At the r²SCAN level, triclinic GaZn2Ag2Mg4 (space group P-1, no. 2) shows a g(EF) of 0.23 per eV per atom.

According to r²SCAN, Sr2Pd6BP (space group R-3m) has a calculated electronic band gap of 0.0 eV.

According to r2SCAN+rVV10, triclinic C28H24N6 (space group P-1, no. 2) has an average Bader volume of C of 9.6 Å^3, an average Bader volume of H of 6.2 Å^3 and an average Bader volume of N of 14.3 Å^3.

At the r²SCAN level, UMn2 (space group Fd-3m) shows a g(EF) of 1.01 per eV per atom.